Formula  Space group  Functional  Remark  ΔHf [eV atom⁻¹]
Cd1 K1 Li1 O2  P3m1  RPA@r2SCAN  -  -1.51
Al1 Ni1 Ru1 Ta1  F-43m  PET-OMat-S (machine-learned potential)  -  -0.47
kesterite Ag₂ZnSnS₄  -  MS0  doubtful: it includes the strain energy of another functional's geometry  -0.39
Cd3 Mg1 Se1 Te3  R3m  DFT-r2SCAN  -  -0.74
BaSeCl  Immm  DFT-r2SCAN  -  -2.28
Hg1 Pb1 S1 Te1  Pmm2  DFT-r2SCAN  -  -0.28
Ag1 In2 Zr1  P4/mmm  rev-vdW-DF2  -  -0.25
Al3 As2 Ga2 P3  Imm2  DFT-PBEsol  -  -0.45
H1 La1 S1  P6₃/mmc  DFT-r2SCAN  -  -1.87
Li6YLuAs4  C2/m  N12  -  -0.83
Ag1 Al1 C2 V4  P-6m2  optB86b-vdW  -  -0.42
Cs4 H5 K1  R-3m  DFT-PBEsol  -  -0.20